Calculated properties

LAK on r²SCAN geometries predicts that ZnO (P63mc) with P on 6.25% of the Zn sites (2.6×10²¹ cm⁻³) (periodic array of neutral dopants, at the undoped r2SCAN lattice, site symmetry m, no spin-orbit coupling) (remark: the same calculation in HSE06 missed its lab check) has an optical effective mass along c (undoped host with as many electrons in rigid bands) of 0.567 m_e and an optical effective mass perpendicular to c (undoped host with as many electrons in rigid bands) of 0.586 m_e.
TASK on r²SCAN geometries predicts that wurtzite CdSe (P63mc) with Br on 6.25% of the Se sites (1.1×10²¹ cm⁻³) (periodic array of neutral dopants, at the undoped r2SCAN+rVV10 lattice, no spin-orbit coupling) (remark: the same calculation in HSE06 missed its lab check) has an optical effective mass along c (undoped host with as many electrons in rigid bands) of 0.441 m_e and an optical effective mass perpendicular to c (undoped host with as many electrons in rigid bands) of 0.492 m_e.
TASK on r²SCAN geometries gives Sb-substituted anatase TiO$_{2}$ (I41/amd) ([Sb] = 1.8×10²¹ cm⁻³, 6.25% of Ti sites) (periodic array of neutral dopants, at the undoped r2SCAN lattice, no spin-orbit coupling) (remark: the same calculation in HSE06 missed its lab check) an optical effective mass along c (undoped host with as many electrons in rigid bands) of 13.3 m_e and an optical effective mass perpendicular to c (undoped host with as many electrons in rigid bands) of 0.774 m_e.
HSE06 on r²SCAN geometries gives InAlP$_{2}$ (space group P-4m2) in which Be replaces 6.25% of the In atoms (6.8×10²⁰ cm⁻³) (ordered alloy, periodic array of neutral dopants, at the undoped r2SCAN lattice, no spin-orbit coupling) (remark: this method missed its lab check) an optical effective mass along c (undoped host with as many holes in rigid bands) of 0.710 m_e and an optical effective mass perpendicular to c (undoped host with as many holes in rigid bands) of 0.606 m_e.
LAK on r²SCAN+rVV10 geometries gives γ-InSe:Cl (R3m) with 3.12% of Se replaced by Cl (5.3 × 10^20 cm^-3) (bulk layered crystal, periodic array of neutral dopants, site beside 3 In (in its layer's upper half, along z), at the undoped r2SCAN+rVV10 lattice, no spin-orbit coupling) (remark: the same calculation in HSE06 missed its lab check) an optical effective mass along c (undoped host with as many electrons in rigid bands) of 0.324 m_e and an optical effective mass perpendicular to c (undoped host with as many electrons in rigid bands) of 0.370 m_e.